DFT results

beta-Si3N4 [P63/m], Si on N's site next to a vacancy of N, charge +1, spin 1/2, on the N site with 3 Si at a mean 1.73 Å and the N site with 3 Si at a mean 1.74 Å, about C1 symmetry, nucleus: N with 3 Si at 1.74 to 1.79 Å, 4.32 Å from the atom with the most spin by HSE06 -> isotropic ¹⁴N hyperfine coupling a 20.8 MHz, axial ¹⁴N hyperfine coupling b (A∥ = a + 2b) 2.10 MHz, quadrupole coupling eQVzz/h of ¹⁴N -2.37 MHz, field-gradient asymmetry η 0.38, net spin on the atom (in its Voronoi cell) 0.042 electrons, net s spin on the atom (in its PAW sphere) 0.007 electrons